Computed values

According to DFT-LDA, an untwisted (0°) bilayer of CdCl2 atop SnSe2 with the bottom-to-top stacking sequence AbC BcA (atomic planes listed from the bottom, A/B/C for anions, layers strained to share one in-plane unit cell) (remark: not checked against measurements) has a ΔE relative to AbC AbC stacking of 4.42 meV per unit cell, a van der Waals gap (distance between facing atomic planes) of 2.974 Å, an out-of-plane potential difference (top minus bottom, in vacuum) of 79.5 mV, a wavenumber of the rigid-layer shear mode of 14.6 cm-1 and an out-of-plane rigid-layer mode frequency of 29.1 cm-1.
According to optB86b-vdW, a bilayer of HfSSe (S-Hf-Se from the bottom) on HfSe2 midway between AbC AbC and AbC BcA stacking (sites lettered from the bottom, anions in capitals, strained to a common lattice) (remark: not checked against measurements; sensitive to the choice of valence shells) has a ΔE relative to AbC AbC stacking of 27.31 meV per unit cell and a van der Waals gap (distance between facing atomic planes) of 3.157 Å.
At the r2SCAN+rVV10 level, SnSSe(Se-Sn-S)/SnSe2 in AbC BcA stacking, SnSSe on top and its atoms listed from the bottom (atomic planes listed from the bottom, A/B/C for anions, layers strained to share one in-plane unit cell) (remark: not checked against measurements) shows a ΔE relative to AbC AbC stacking of 14.60 meV per unit cell, a van der Waals gap (distance between facing atomic planes) of 3.250 Å, an out-of-plane potential difference (top minus bottom, in vacuum) of -301.9 mV, a wavenumber of the rigid-layer shear mode of 13.1 cm-1, an out-of-plane rigid-layer mode frequency of 26.5 cm-1 and an interlayer electron transfer (bottom to top) of 0.07 ×10¹² cm⁻².
According to HSE06-D3(BJ) on r2SCAN+rVV10 geometries, a stack of two identically oriented CaI2 monolayers in the AbC BcA arrangement (stacking order: bottom → top, anions: uppercase) (remark: not checked against measurements; sensitive to the layer spacing, which this method didn't relax) has a ΔE relative to AbC AbC stacking of 6.42 meV per unit cell.